Computed values

According to DFT-PBEsol, a (110) film of Ta2NbRu2Cu (about 8 Å thick, with Co for the outermost Ru) has a calculated Eg of 0.00 eV. According to DFT (r2SCAN), gallium at the niobium position in Nb3Te (Pm-3n, #223) (1 out of 24) has an electronic density of states near the Fermi level (within about 0.4 eV) of 0.548 states/eV per atom. According to DFT (r2SCAN), C substituting for B in Mg2B (P-3m1) (1 in 18) has a lattice parameter along the a axis of 3.123 Å, a lattice parameter c of 11.13 Å, a mean distance between the dopant and its 3 nearest neighbours of 1.738 Å and a change in cell volume per atom of -0.903 %. Experiment gives undoped CdS (phase not stated) a band gap of 2.4 eV (bulk macrocrystals). According to hybrid DFT (HSE06), scandium at the cadmium position in B1 cadmium sulphide (1 out of 16) has a calculated maximum gap around the Fermi energy of 1.224 eV and a calculated E_LUMO − E_HOMO of 0.000 eV. At the rev-vdW-DF2 level, CoPS3 (cobalt phosphorus trisulfide) (C2/m, #12) shows an electronic density of states near the Fermi level (within about 0.2 eV) of 0.430 states/eV per atom. According to TASK, the (010) KHO surface (P21/c, #14) (9.8 Å thick) has an ionization energy of 3.91 eV. At the DFT (LDA) level, tin at the gallium position (site 1 of 2) in Ga2AuAgSe4 (I-4, #82) (1 out of 10) (remark: doubtful: it includes the strain energy of another functional's geometry) shows a substitution energy E_sub of 1.23 eV. At the PBEsol+D3 level, a neutral Ga vacancy (site 3 of 4) in In2Ga4PAs5 (Cm) (36-atom cell, from the pure elements) (remark: doubtful: it includes the strain energy of another functional's geometry) shows a formation enthalpy of 3.60 eV. At the DFT (r2SCAN) level, AlMo4Nb5 (P4/mmm, #123) shows an average volume per atom of 16.7 Å^3/atom. At the optPBE-vdW level, the (11-20) Pb3Mg2S4Se surface (R-3m, #166) (4.0 Å thick) shows an ionization energy of 5.46 eV. According to r²SCAN+rVV10, Mn substituting for Al in Ga2AlN3 (Cc) (1 in 6) (remark: doubtful: it includes the strain energy of another functional's geometry) has a substitution energy E_sub of 3.33 eV. According to hybrid DFT (HSE06), gold at the silver position (site 1 of 3) in In3Ag5 (Cmmm, #65) (1 out of 20) has an electronic density of states near the Fermi level (within about 0.4 eV) of 0.274 states/eV per atom. According to hybrid DFT (HSE06), hafnium at the titanium position (site 1 of 2) in NbTi2ZrN4 (P4mm, #99) (1 out of 8) has an electronic density of states near the Fermi level (within about 0.4 eV) of 0.338 states/eV per atom. According to HSEsol, the (010) HgAgRbSe2 surface (C2/m, #12) (4.4 Å thick) has an ionization energy of 5.60 eV. At the DFT (r2SCAN) level, the (101) YMg4Ca5 surface (P4/mmm, #123) (3.8 Å thick) shows a surface formation energy of 0.71 J m-2. According to DFT (r2SCAN), a neutral tin antisite on the titanium site (next to 2 Sn and 10 Ti) in SnTi8 (I4/mmm, #139) (Sn-rich limit, 27-atom supercell) has a formation enthalpy of -0.60 eV. According to hybrid DFT (HSE06), C substituting for N in ScZrN (P3m1) (1 in 9) has a substitution energy E_sub of 1.94 eV. According to DFT (LDA), a neutral As-on-P antisite in In2BPAs2 (Imm2) (30-atom cell, from the pure elements) has a formation enthalpy of 0.09 eV. At the DFT (LDA) level, a neutral antimony monovacancy in ordered AlAs0.75Sb0.25 (Amm2, #38) (48-atom supercell, referenced to the pure elements) (remark: doubtful: it includes the strain energy of another functional's geometry) shows a formation enthalpy of 3.11 eV. At the DFT (LDA) level, ZnRh2Ir (I4/mmm, #139) shows an electronic density of states near the Fermi level (within about 0.2 eV) of 0.761 states/eV per atom and a mean Fermi velocity ⟨vF⟩ of 3.479 10⁵ m/s. At the MACE-MPA-0 (machine-learned potential) level, the (10-10) FeMn3 surface (P63/mmc, #194) (12.7 Å thick) shows a surface formation energy of 2.98 J m-2. At the DFT (r2SCAN) level, Ni6Fe5Ge (Immm, #71) shows a lowest optical-branch frequency at the BZ center (negative for an imaginary mode) of 99.34 cm⁻¹. At the HSE12 level, the (11-20) RuNbGe surface (P-6m2, #187) (4.2 Å thick) (remark: doubtful) shows an electronic density of states near the Fermi level (within about 0.2 eV) of 0.604 states/eV per atom. At the DFT (r2SCAN) level, titanium at the nickel position in L12 Ni3Mn (1 out of 24) (remark: doubtful) shows a substitution energy E_sub of -0.40 eV.